Simulation summary

crystal & symmetry & case & theory & result \\
\hline
tetragonal perovskite potassium niobate & - & substitutional Cr impurity at the Nb site ($\mathrm{Cr_{Nb}}$), 25% Cr doping & PBEsol+DMFT & long-time d-shell moment in the paramagnet (maximum over sites) 1.023 Bohr magnetons; max. d-shell μ$_{inst}$ 1.820 Bohr magnetons \\
Mn$_4$ZrCaSi$_4$ & P4/mmm, no. 123 & - & PBEsol+DMFT & long-time d-shell moment in the paramagnet (maximum over sites) 2.113 Bohr magnetons; max. d-shell μ$_{inst}$ 2.700 Bohr magnetons \\
NiTbSb$_2$ & P4/nmm, no. 129 & - & PBEsol+DMFT & long-time d-shell moment in the paramagnet (maximum over sites) 0.070 Bohr magnetons; max. d-shell μ$_{inst}$ 0.954 Bohr magnetons; effective mass enhancement 1.177 \\
half-Heusler NiErSb & - & - & PBEsol+DMFT & long-time d-shell moment in the paramagnet (maximum over sites) 0.000 Bohr magnetons; max. d-shell μ$_{inst}$ 0.951 Bohr magnetons \\
Pt$_2$Fe & I4/mmm, no. 139 & (001) facet, 17.0 Å thin film & PBEsol+DMFT & long-time d-shell moment in the paramagnet (maximum over sites) 2.695 Bohr magnetons; max. d-shell μ$_{inst}$ 2.899 Bohr magnetons \\
Nb4W5 & I4/mmm & - & PBEsol+DMFT & long-time d-shell moment in the paramagnet (maximum over sites) 0.060 Bohr magnetons; max. d-shell μ$_{inst}$ 1.713 Bohr magnetons; effective mass enhancement 1.044 \\
Al$_2$PtRhLa & P4/nmm, no. 129 & (100) facet, 8.7 Å thin film & PBEsol+DMFT & long-time d-shell moment in the paramagnet (maximum over sites) 0.054 Bohr magnetons; max. d-shell μ$_{inst}$ 1.136 Bohr magnetons; effective mass enhancement 1.025 \\
WCo$_5$Si$_4$ & P4/mmm, no. 123 & - & PBEsol+DMFT & long-time d-shell moment in the paramagnet (maximum over sites) 0.256 Bohr magnetons; max. d-shell μ$_{inst}$ 1.373 Bohr magnetons; effective mass enhancement 1.425 \\
ruthenium dioxide & Pa$\bar{3}$, no. 205 & - & PBEsol+DMFT & long-time d-shell moment in the paramagnet (maximum over sites) 0.527 Bohr magnetons; max. d-shell μ$_{inst}$ 1.677 Bohr magnetons \\
Ti4Cu5Ag & Cmmm & - & PBEsol+DMFT & long-time d-shell moment in the paramagnet (maximum over sites) 0.439 Bohr magnetons; max. d-shell μ$_{inst}$ 1.719 Bohr magnetons; effective mass enhancement 1.433 \\
AlTi$_3$Mg$_2$S$_8$ & R$\bar{3}$m, no. 166 & neutral antisite Mg on the Ti sublattice ($\mathrm{Mg_{Ti}}$), 28-atom supercell & PBEsol+DMFT & long-time d-shell moment in the paramagnet (maximum over sites) 0.558 Bohr magnetons; max. d-shell μ$_{inst}$ 1.508 Bohr magnetons \\
Rb2PdH4 & I4/mmm & (100) surface, 15.0 Å film & PBEsol+DMFT & long-time d-shell moment in the paramagnet (maximum over sites) 0.015 Bohr magnetons; max. d-shell μ$_{inst}$ 0.661 Bohr magnetons \\
NiPd$_2$Co$_2$Fe$_5$ & P4/mmm, no. 123 & substitutional Cr impurity at the Fe site ($\mathrm{Cr_{Fe}}$) (next to 4 Co, 4 Fe and 4 Pd), 20% Cr doping & PBEsol+DMFT & long-time d-shell moment in the paramagnet (maximum over sites) 2.466 Bohr magnetons; max. d-shell μ$_{inst}$ 2.717 Bohr magnetons \\
Co$_4$Rh$_3$ & R$\bar{3}$m, no. 166 & (11$\bar{2}$0) facet, 5.2 Å thin film & PBEsol+DMFT & long-time d-shell moment in the paramagnet (maximum over sites) 1.470 Bohr magnetons; max. d-shell μ$_{inst}$ 1.877 Bohr magnetons; effective mass enhancement 2.897 \\
YTi2Ga2 & I4/mmm & (100) surface, 4.0 Å film & PBEsol+DMFT & long-time d-shell moment in the paramagnet (maximum over sites) 0.682 Bohr magnetons; max. d-shell μ$_{inst}$ 1.778 Bohr magnetons; effective mass enhancement 1.432 \\
Zn$_2$PdHf & F$\bar{4}$3m, no. 216 & (110) facet, 4.4 Å thin film & PBEsol+DMFT & long-time d-shell moment in the paramagnet (maximum over sites) 0.012 Bohr magnetons; max. d-shell μ$_{inst}$ 0.735 Bohr magnetons; effective mass enhancement 1.005 \\